DFT results

According to r²SCAN, La₂Pd₂Y₃ (20-1) (space group C2/m) (top layer La, then Y) has a vacuum work function of 2.58 eV.